{"compound": "Ta2PtSn3", "space_group": "I4/mmm", "method": "r2SCAN meta-GGA", "net magnetic moment [μB/atom]": 0.0}
{"compound": "GeO₄Sr₂", "space_group": "#14", "method": "r2SCAN meta-GGA", "net magnetic moment [μB/atom]": 0.0}
{"compound": "Zn2SnSiN4", "space_group": "P42/nnm", "method": "r2SCAN+rVV10", "net magnetic moment [μB/atom]": 0.0}
{"compound": "AuNbSn₂", "space_group": "#51", "method": "r2SCAN meta-GGA", "net magnetic moment [μB/atom]": 0.0}
{"compound": "Sb₄Sn₃", "space_group": "#215", "method": "r2SCAN+rVV10", "net magnetic moment [μB/atom]": 0.0}
{"compound": "MgP₂Sn", "space_group": "#26", "method": "r2SCAN meta-GGA", "net magnetic moment [μB/atom]": 0.0}
{"compound": "MoP", "space_group": "#62", "method": "r2SCAN meta-GGA", "net magnetic moment [μB/atom]": 0.0}
{"compound": "MgAl2Se4", "space_group": "R-3m", "method": "r2SCAN meta-GGA", "net magnetic moment [μB/atom]": 0.0}